crystal & space group & system & method & remark & result \\
\hline
V4Ca5SrO14 & Amm2, orthorhombic & - & r²SCAN & - & volume per atom 11.5 Å3/atom \\
WLa2N4 & Fddd, orthorhombic & (010) surface, 10.6 Å film & r²SCAN & - & specific surface energy 1.35 J/m^2 \\
Zr3MoRu2Si3 & Amm2 & (010) surface, 5.9 Å film & GGA-PBEsol & - & specific surface energy 2.75 J/m^2 \\
Ni3CuO & Pm-3m & Cd substituting for Cu, 1 in 8 & r2SCAN+rVV10 & - & electronic DOS in a window of about ±0.4 eV centered on the Fermi energy 0.948 states/eV per atom \\
InCuLa & P-62m, hexagonal & (10-10) surface, 12.9 Å film & GGA-PBEsol & - & calculated bandgap energy 0.00 eV \\
Ga3NP2 & R3 & Se substituting for P (site 2 of 2), 1 in 8 & WC & - & calculated E_LUMO − E_HOMO 0.000 eV \\
CsO3Br & R3m, rhombohedral & sulfur incorporated on the bromine sublattice (SBr), 1 in 9 & GGA-PBEsol & - & total spin magnetic moment of the cell 1 Bohr magnetons; maximum site-projected spin moment 0.137 Bohr magnetons \\
Ir4NiCuGa2 & P4/mmm & - & r²SCAN & - & electronic DOS in a window of about ±0.4 eV centered on the Fermi energy 0.638 states/eV per atom; electron spin polarization in an energy window around E_F -19.71 %; maximum site-projected spin moment 1.145 Bohr magnetons \\
ScGeSb3Te7 & P3m1, trigonal & neutral missing tellurium atom (VTe) (site 7 of 7), 36-atom cell & r2SCAN+rVV10 & - & average outward displacement of the defect's nearest neighbors -0.162 Å; maximum host-atom displacement 0.162 Å \\
Ga2In2PSb3 & R-3m, rhombohedral & - & PET-OMAD-S (machine-learned potential) & - & K_0 58 GPa \\
AlCdCuS3 & Cm, monoclinic & - & GGA-PBEsol & - & conduction-band effective mass 0.16 m_e \\
Rb3KAg2P2 & Pm & Hg substituting for Ag, 1 in 8 & DFT-LDA & - & calculated largest eigenvalue gap in the neighborhood of the Fermi level 0.886 eV; calculated E_LUMO − E_HOMO 0.000 eV \\
KGeTe3 & P-1 & (001) surface, 19.6 Å film & r²SCAN & - & ionization potential 3.74 eV \\
AgScY2 & P4/mmm, tetragonal & cadmium incorporated on the scandium sublattice (CdSc), 1 in 8 & GGA-PBEsol & - & substitutional energy -0.64 eV \\
Pb7S2Te5 & P-1 & Ge substituting for Pb (next to 3 S and 3 Te), 1 in 14 & HSE & doubtful: the cells may differ in a second way, such as a distortion that only some of them made, so their differences needn't come from the stated change & calculated largest eigenvalue gap in the neighborhood of the Fermi level 1.153 eV; calculated E_LUMO − E_HOMO 1.153 eV \\
Al2VTi & P4/mmm, tetragonal & scandium incorporated on the titanium sublattice (Sc_Ti), 1 in 9 & HSE & - & substitutional energy 0.29 eV \\
MgHfSn2 & R-3m & - & MACE-MPA-0 (machine-learned potential) & - & volume per atom 23.2 Å3/atom \\
Y2Rh3Au & R-3m & Cd substituting for Au, 1 in 4 & r2SCAN+rVV10 & - & electronic DOS in a window of about ±0.4 eV centered on the Fermi energy 0.732 states/eV per atom \\
beta-bismuth tantalate & - & zirconium incorporated on the tantalum sublattice (ZrTa) (site 2 of 2), 1 in 4 & GGA-PBEsol & doubtful: the moment doesn't fit the electron count, so bands are partly filled on this k-mesh & total spin magnetic moment of the cell 0.850 Bohr magnetons; maximum site-projected spin moment 0.148 Bohr magnetons \\
IrCo2AgAl4 & R-3m & (11-20) surface, 10.4 Å film & BEEF-vdW & - & workfunction 4.99 eV \\
WTi2O6 & P-31m & - & GGA-PBEsol & - & speed of sound (shear waves, polycrystal) 4.238 km/s; Θ_D (elastic) 646.0 K \\
In8Te3Se4S & P3m1, trigonal & phosphorus incorporated on the selenium sublattice (PSe) (site 3 of 4), 1 in 12 & rVV10 & doubtful: the moment doesn't fit the electron count, so bands are partly filled on this k-mesh & total spin magnetic moment of the cell 0.550 Bohr magnetons; maximum site-projected spin moment 0.091 Bohr magnetons \\
ordered Sn0.5Ge0.5 & R-3m, rhombohedral & silicon incorporated on the tin sublattice (SiSn) (next to 4 Ge), 1 in 16 & r2SCAN+rVV10 & - & electronic DOS in a window of about ±0.4 eV centered on the Fermi energy 0.111 states/eV per atom \\
CuSr2PAs & Cmc2_1, orthorhombic & - & HSE & - & electronic DOS in a window of about ±0.4 eV centered on the Fermi energy 0.327 states/eV per atom \\